First-principles data

RPBE//r²SCAN+rVV10 run on Ge(111), with one H on each top Ge atom, etch step (*Ge)SiH(OH)2 + HCl(g) → *GeH + SiHCl(OH)2(g) (HCl breaking the last Si-Ge back bond), 1.25 nm² cell (remark: not checked against measurements) finished: adsorption energy E_ads before reaction (negative = exothermic) = -0.04 eV, reaction energy from separated reactants to separated products = -0.94 eV, ΔE (separated reactants → adsorbed products) = -0.81 eV, desorption energy of the gas-phase product = -0.13 eV
GGA-PBEsol run on diffusion of the pair of substitutional Si and a vacancy on Ru sites along the Σ5 (210)[001] symmetric tilt grain boundary in CsCl-type RuAl (remark: not checked against measurements) finished: migration barrier along [001] = 2.65 eV
rev-vdW-DF2 run on amorphous HfO₂ with 6.7 OH/nm², band of the O-H stretch of OH bonded to Hf (one mode per cell) at the reacting site before the step O-H* + SiMe3(NMe2) → O-SiMe3* + HNMe2, 1.2 nm² cell (remark: such values missed their lab check in r2SCAN+rVV10; one small patch, and a learned potential made the glass) finished: wave number (harmonic) = 3721 cm^-1
ωB97M-V/SMD//B3LYP-D4 run on the aqueous oxidation of the Si-Si bond of Si(SiH3)(OH)2-SiH3 (a cluster model of silicon) by H2O2, 1 further explicit water, etchant at 1 mol/L, multistep oxidation (remark: this method missed its lab check) finished: reactant-complex free energy at 25 °C, referenced to the free reactants = 21.8 kJ mol⁻¹, free energy of activation from the separated reactants to the first transition state at 25 °C (Si–O bond formation with 2 hydrogen transfers) = 105.6 kJ mol⁻¹, Gibbs free energy of the intermediate (adduct) relative to the separated reactants at 25 °C = 71.6 kJ mol⁻¹, ΔG(25 °C) for separated reactants → TS2 (Si–Si and O–O cleavage with Si–O formation and H transfer) = 85.9 kJ mol⁻¹, ΔG of the product complex vs. separated reactants (25 °C) = -534.2 kJ mol⁻¹
PBEsol ΔSCF on r²SCAN+rVV10 geometries run on AlN(0001) surface with 3/4 of the topmost Al atoms terminated by OH and the remaining 1/4 by H₂O, O atom (in C2H3O2; bonded to C, and to Al of the surface) of reacted acetic acid (split into C2H3O2 (on Al) and H (on O)), coverage 1.00 per nm² (remark: not checked against measurements; the slab has an unscreened polarization field; the surface is metastable, as it has a lower form; other products may be lower) finished: chemical shift ΔEb of the oxygen 1s binding energy relative to oxygen bonded to carbon in AcOH vapour = -0.97 eV
r²SCAN+rVV10 run on wurtzite Al₀.₇₅Sc₀.₂₅N carrying Ca on the cation sublattice at 2.08% site occupancy and O on the anion sublattice at 2.08% site occupancy, stress-free, one quasi-random Al35Sc12CaN47O cell finished: mean Bader charge on Al atoms = 2.50 e
RPBE//rev-vdW-DF2 run on C2H5 adsorbed on Rh(111) precovered with 2.5 Me-amd per nm², 1.57 nm² cell, Me-amd: N,N'-dimethylacetamidinate (remark: the same calculation in rev-vdW-DF2 missed its lab check on clean surfaces) finished: formation energy (reference species: CH₄(g), H₂(g)) = 2.16 eV
r2SCAN meta-GGA run on amorphous indium tin zinc oxide (In:Sn:Zn = 1:1:1 in atomic ratio) with interstitial hydrogen, mean over sites, Fermi level at the conduction band minimum, against ½H2 (remark: a learned potential made the glass; not checked against measurements; some of its traps are shallow in r2SCAN, and may ionise in a larger cell) finished: E^f (q = -1) = 1.00 eV
transition-state theory with Eckart tunneling on ωB97M-V//ωB97X-D3(BJ) run on gas-phase proton-transfer reaction SnCl₂ + CH₃SH → Sn(CH₃S)Cl + HCl (remark: this method missed its lab check on rates) finished: log₁₀[k∞(100 °C)/(cm³ molec⁻¹ s⁻¹)] = -17.0, log₁₀[k∞(200 °C)/(cm³ molec⁻¹ s⁻¹)] = -16.5, log₁₀[k∞(300 °C)/(cm³ molec⁻¹ s⁻¹)] = -16.1, log₁₀[k∞(400 °C)/(cm³ molec⁻¹ s⁻¹)] = -15.8
PBEsol on r²SCAN geometries run on an extra Co atom in amorphous Hf2Si2O5N2, charge 0, mean over cells (remark: not checked against measurements; a learned potential made the glass; an electronic state is unsure) finished: migration barrier over 10 Å from the lowest-energy site = 2.17 eV
r²SCAN + one-dimensional multiphonon theory with HSE06 coupling run on wurtzite gallium mononitride (No. 186), Va_Ga–Cd_Ga center, net spin 2 μB at charge +2 and 1 μB at charge +1 (remark: the same atoms are lower as another defect; one charge would lose its carrier to a band; such values missed their lab check badly, and real capture can be far faster) finished: hole-capture cross section of the +1 charge state at 300 K, direct multiphonon process = 7.2e-21 cm²
TASK on r²SCAN geometries run on Zn-substituted 4H-SiC (P63mc, 6.25% of Si atoms replaced, dopant density 3.0×10²¹ cm⁻³), periodic array of neutral dopants, site beside 4 C (hexagonal), at the undoped r2SCAN lattice, site symmetry 3m, no spin-orbit coupling (remark: not checked against measurements; another form is close in energy, and other methods may prefer it; its carriers are neither clearly free nor bound; the valence band edge is ill-defined) finished: calculated band center of the lowest spin-minority impurity band in the band gap, measured from the valence band maximum = 0.08 eV, calculated lower band edge of the lowest impurity band in the minority-spin channel inside the gap, above the valence-band top = -0.19 eV, calculated top of the lowest minority-spin impurity-derived gap band above Ev = 0.90 eV, occupation of the lowest in-gap minority-spin impurity band = 78 %, share on Zn of the lowest minority-spin impurity band in the gap = 18 %, share of the lowest minority-spin intragap impurity band carried by the host atoms adjacent to the Zn dopant = 43 %